Simulation summary

| formula | symmetry | case | theory | remark | ionization energy [eV] | experiment |
|---|---|---|---|---|---|---|
| MgZn2O3 | Imm2 | (010) surface, 4.9 Å film | HSE06@PBE | - | 7.3 | - |
| Ge3Pb2Se6Sn | - | two-dimensional (2D) nanosheet | PBEsol | doubtful | 4.8 | - |
| wurtzite AlN | P63mc | (10-10) surface, 8.1 Å film | PBEsol | - | 5.7 | AlN (P63mc): ionisation energy = 9.5 eV (air-exposed epitaxial film, unchanged after sputter and anneal, synchrotron ARUPS) |
| LaLuO3 (lanthanum lutetium oxide) | P21/m | (100) facet, t_film = 11.9 Å | PBEsol | - | 5.3 | - |
| CdI2-type platinum diselenide | - | two-dimensional (2D) nanosheet, 1L | r2SCAN | - | 6.0 | - |
| RbInS2 | I-42d | (110) surface, 5.2 Å film | PBEsol | - | 4.9 | - |
| (001)-oriented pyrite-type palladium diarsenide surface | - | t_film = 6.0 Å | LDA | - | 5.1 | - |
| AlNbO4 (aluminum niobate) | Pbcn | (010) facet, t_film = 5.6 Å | r2SCAN | - | 7.8 | - |
| (010)-oriented GeO4Sn surface | P21/c | t_film = 4.7 Å | PBE0@PBE | - | 9.9 | - |
| BiSbTe3 | - | two-dimensional (2D) nanosheet | PW91 | - | 5.3 | - |
| (100)-oriented Al6As2P3Sb surface | C2 | t_film = 6.0 Å | LAK | - | 5.5 | - |
| TlI (thallium iodide) | - | two-dimensional (2D) nanosheet | HSE06 | - | 5.8 | - |